Computed values

* HgBeTe₂ in I4̄2d: r²SCAN+rVV10 modulus of rigidity 25 GPa, E-modulus 64 GPa
* Hf3Se2 in P63/mmc: r²SCAN modulus of rigidity 77 GPa, E-modulus 194 GPa
* Cu₄GaP₁₀ in R3m: r²SCAN modulus of rigidity 44 GPa, E-modulus 114 GPa
* Mg3CdTe4 in P-43m: r²SCAN+rVV10 modulus of rigidity 13 GPa, E-modulus 36 GPa
* Zn₃Ta₂O₈ in C2/c: r²SCAN+rVV10 modulus of rigidity 44 GPa, E-modulus 120 GPa
* Hf2ZrP in P42/n: r²SCAN modulus of rigidity 77 GPa, E-modulus 196 GPa
* YAl in Cmcm: r²SCAN+rVV10 modulus of rigidity 39 GPa, E-modulus 97 GPa
* VMo₇Br₁₆Cl₈ in Cm: r²SCAN+U+rVV10 modulus of rigidity 6 GPa, E-modulus 15 GPa
* BaCrO4 in Pnma: r²SCAN modulus of rigidity 13 GPa, E-modulus 37 GPa
* Ti2AlB6 in P6/mmm: r²SCAN modulus of rigidity 191 GPa, E-modulus 451 GPa
* Ti8C2N3 in C2/m: r²SCAN modulus of rigidity 111 GPa, E-modulus 279 GPa
* Rh₂In in Pnma: r²SCAN modulus of rigidity 67 GPa, E-modulus 180 GPa